Calculated properties

formula & space group & method & result \\
\hline
Ba1 Co1 Ga2 & Cmcm & DFT-r2SCAN & largest spin magnetic moment in an atom-centered sphere 1.56 μ_B \\
Fe1 Ni6 V1 & P4/mmm & DFT-r2SCAN & largest spin magnetic moment in an atom-centered sphere 3.29 μ_B \\
Hf2 Mn1 Zr1 & Cmcm & DFT-r2SCAN & largest spin magnetic moment in an atom-centered sphere 3.43 μ_B \\
FeScTeO6 & P42nm & r2SCAN+U & largest spin magnetic moment in an atom-centered sphere 4.05 μ_B; energy of the most stable non-altermagnetic spin configuration with respect to the most stable altermagnetic one -8.5 meV per magnetic atom \\
Al2 Fe1 Ni1 Pd2 Ti2 & P-4m2 & DFT-r2SCAN & largest spin magnetic moment in an atom-centered sphere 2.03 μ_B \\
Ni1 O6 Te1 Zr1 & P-31c & r2SCAN+U & largest spin magnetic moment in an atom-centered sphere 1.76 μ_B; average spin splitting within 1 eV below the valence band maximum 0.017 eV; mean spin-splitting energy over the first 1 eV of the unoccupied bands 0.011 eV; energy of the most stable non-altermagnetic spin configuration with respect to the most stable altermagnetic one 1.1 meV per magnetic atom \\
La2 Mn1 Ru2 & Immm & DFT-r2SCAN & largest spin magnetic moment in an atom-centered sphere 3.78 μ_B \\
vanadium(II) bromide (VBr2) & P-3m1 & r2SCAN+U+rVV10 & largest spin magnetic moment in an atom-centered sphere 2.57 μ_B \\
Pb2TcF8 & C2/m & DFT-r2SCAN & largest spin magnetic moment in an atom-centered sphere 1.70 μ_B \\
N8 Ru3 Sr8 & C2/m & DFT-r2SCAN & largest spin magnetic moment in an atom-centered sphere 0.48 μ_B \\
Ni1 O2 Se1 & P1 & r2SCAN+U & largest spin magnetic moment in an atom-centered sphere 1.62 μ_B \\
FeWN2 & P63/mmc & DFT-r2SCAN & largest spin magnetic moment in an atom-centered sphere 3.36 μ_B; average spin splitting within 1 eV below the valence band maximum 0.031 eV; mean spin-splitting energy over the first 1 eV of the unoccupied bands 0.011 eV; max. current spin polarization P_max 0.0 %; energy of the most stable non-altermagnetic spin configuration with respect to the most stable altermagnetic one 17 meV per magnetic atom \\
Ir2 Pu1 Si2 & P4/nmm & DFT-r2SCAN & largest spin magnetic moment in an atom-centered sphere 4.75 μ_B \\
Fe1 O7 P2 Zn1 & P-1 & r2SCAN+U & largest spin magnetic moment in an atom-centered sphere 3.39 μ_B \\
Ce1 Fr1 Te3 Zn1 & Cmcm & r2SCAN+rVV10 & largest spin magnetic moment in an atom-centered sphere 1.05 μ_B \\
Ba1 K2 Np1 O5 & Immm & r2SCAN+U & largest spin magnetic moment in an atom-centered sphere 1.03 μ_B \\
Al3 Ti5 Zn1 & P63/mcm & DFT-r2SCAN & largest spin magnetic moment in an atom-centered sphere 0.39 μ_B \\
Hg2 O6 Pd1 Pu1 & C2/m & DFT-r2SCAN & largest spin magnetic moment in an atom-centered sphere 2.00 μ_B \\
BaBeUN3 & P21/m & DFT-r2SCAN & largest spin magnetic moment in an atom-centered sphere 0.89 μ_B \\
Gd1 Mn1 Rb1 Te3 & Cmcm & r2SCAN+rVV10 & largest spin magnetic moment in an atom-centered sphere 7.03 μ_B; energy of the most stable non-altermagnetic spin configuration with respect to the most stable altermagnetic one -10 meV per magnetic atom \\
Al1 Ni9 Sn2 & P4/mmm & DFT-r2SCAN & largest spin magnetic moment in an atom-centered sphere 0.50 μ_B \\
Ba1 C1 F2 Mn1 O3 & P63/m & r2SCAN+U & largest spin magnetic moment in an atom-centered sphere 4.15 μ_B \\
Ga1 Ni6 Sn1 & P4/mmm & DFT-r2SCAN & largest spin magnetic moment in an atom-centered sphere 0.52 μ_B \\
Ca1 Cr1 Fe1 La1 O6 & Pc & r2SCAN+U & largest spin magnetic moment in an atom-centered sphere 3.93 μ_B; energy of the most stable non-altermagnetic spin configuration with respect to the most stable altermagnetic one -15 meV per magnetic atom \\